Calculated properties

## (10-10) hexagonal Mg3RhCu2In3 surface [P-62m], thickness t = 6.6 Å
HSE06 results
remark: doubtful: it includes the strain energy of another functional's geometry
surface formation energy: 0.86 J/m2

## (001) orthorhombic MoNi2 surface [Cmcm], thickness t = 6.2 Å
PBEsol results
surface formation energy: 2.55 J/m2

## (010) orthorhombic HfCoSi surface [Pnma], thickness t = 7.6 Å
vdW-DF2 results
surface formation energy: 2.02 J/m2

## (11-20) hexagonal NaBC surface [P6_3/mmc], thickness t = 4.2 Å
HISS results
remark: doubtful: it includes the strain energy of another functional's geometry
surface formation energy: 1.83 J/m2

## (11-20) rhombohedral Al2PAs surface [R-3m], thickness t = 3.6 Å
LDA results
remark: doubtful: it includes the strain energy of another functional's geometry
surface formation energy: 0.72 J/m2

## Sc6ZnSe5 [C2/m], (010) surface, 11.4 Å film
PBEsol results
surface formation energy: 1.00 J/m2

## (11-20) trigonal Mg2SeTe surface [P3m1], thickness t = 13.2 Å
r2SCAN results
surface formation energy: 0.37 J/m2

## (100) orthorhombic AgCu6 surface [Immm], thickness t = 3.9 Å
HISS results
remark: doubtful: it includes the strain energy of another functional's geometry
surface formation energy: 1.36 J/m2

## (100) monoclinic La2Rh2In3 surface [C2/m], thickness t = 9.4 Å
r2SCAN results
surface formation energy: 0.93 J/m2

## (11-20) hexagonal VFeSb surface [P6_3/mmc], thickness t = 8.7 Å
r2SCAN+rVV10 results
remark: doubtful: it includes the strain energy of another functional's geometry
surface formation energy: 1.05 J/m2

## (100) tetragonal EuCoGe3 surface [I4mm], thickness t = 6.4 Å
PBEsol results
surface formation energy: 1.20 J/m2

## (110) cubic MgPtPdGe surface [F-43m], thickness t = 8.8 Å
PBEsol results
surface formation energy: 0.93 J/m2

## CaMgLaAg [P4mm], (110) surface, 10.6 Å film
r2SCAN+SOC results
surface formation energy: 0.76 J/m2

## (101) tetragonal V5GaGe2 surface [I4/mcm], thickness t = 10.6 Å
r2SCAN results
surface formation energy: 2.11 J/m2

## (11-20) rhombohedral In3Ga2As4Sb surface [R3m], thickness t = 6.4 Å
MS0 results
remark: doubtful: it includes the strain energy of another functional's geometry
surface formation energy: 0.52 J/m2

## YScSe2 [R3m], (11-20) surface, 7.6 Å film
r2SCAN+SOC results
remark: doubtful: it includes the strain energy of another functional's geometry
surface formation energy: 1.02 J/m2

## (101) tetragonal TiBi2 surface [I4/mcm], thickness t = 11.2 Å
HSE06 results
remark: doubtful: it includes the strain energy of another functional's geometry
surface formation energy: 0.73 J/m2

## (100) tetragonal CaHfIr surface [P4/nmm], thickness t = 4.5 Å
r2SCAN+SOC results
remark: doubtful: it includes the strain energy of another functional's geometry
surface formation energy: 1.09 J/m2

## (110) tetragonal Mg2SSe surface [I-42d], thickness t = 12.3 Å
PBEsol results
surface formation energy: 0.56 J/m2

## Ba3Cu2O5 [Immm], (010) surface, 4.0 Å film
MACE-MPA-0 (machine-learned potential) results
surface formation energy: 0.56 J/m2

## (110) tetragonal Cu4As surface [I4/m], thickness t = 12.3 Å
PBEsol+D3(BJ) results
remark: doubtful: it includes the strain energy of another functional's geometry
surface formation energy: 2.74 J/m2

## (010) monoclinic Ba4TeI4 surface [C2/m], thickness t = 9.7 Å
WC results
remark: doubtful: it includes the strain energy of another functional's geometry
surface formation energy: 0.39 J/m2

## (001) orthorhombic MgPd2As surface [Cmcm], thickness t = 10.8 Å
CHGNet 0.3.0 (machine-learned potential) results
surface formation energy: 0.62 J/m2

## (11-20) rhombohedral Mg4Pt2PdAg surface [R-3m], thickness t = 6.7 Å
PET-OMat-S (machine-learned potential) results
surface formation energy: 1.00 J/m2

## (001) pseudobrookite Sc2TiO5 surface, thickness t = 20.0 Å
MACE-MPA-0 (machine-learned potential) results
surface formation energy: 1.09 J/m2

## (101) tetragonal AgCu3 surface [P4/nmm], thickness t = 8.0 Å
r2SCAN results
surface formation energy: 1.50 J/m2

## (11-20) 2H-barium nickelate surface, thickness t = 8.4 Å
optB88-vdW results
remark: doubtful: it includes the strain energy of another functional's geometry
surface formation energy: 1.28 J/m2

## Mg2Pd4Sn3 [C2/m], (001) surface, 9.1 Å film
r2SCAN results
surface formation energy: 0.83 J/m2

## (100) tetragonal ZrPd3 surface [I4/mmm], thickness t = 4.0 Å
r2SCAN+rVV10 results
remark: doubtful: it includes the strain energy of another functional's geometry
surface formation energy: 2.26 J/m2

## NaBeP [P4/nmm], (100) surface, 7.5 Å film
PBEsol results
surface formation energy: 0.65 J/m2

## (10-11) A-lanthanum oxide surface, thickness t = 8.9 Å
r2SCAN results
surface formation energy: 1.21 J/m2

## (001) orthorhombic Ga2GeO5 surface [Cmcm], thickness t = 14.4 Å
HISS results
remark: doubtful: it includes the strain energy of another functional's geometry
surface formation energy: 1.27 J/m2